First-principles data

gas-phase dissociative ionization e⁻ + TiCp(NMe2) → TiCp⁺ + NMe2 + 2 e⁻
functional: r2SCAN-D4//ωB97X-D3(BJ)
remark: not checked against measurements
minimum energy thermochemically required for the reaction at 0 K: 9.13 eV

Pca2₁ Hf0.5Zr0.5O2 with 6.25% Y on cation sites, compensated by vacancies on 1.56% of O sites, (111) layer, +1% biaxial strain, one quasi-random Hf15Zr15Y2O63 structure, lowest polarization-inversion path found with no constraint on the path, 32 formula units
functional: LDA
remark: not checked against measurements
polarization switching barrier: 28.4 meV per formula unit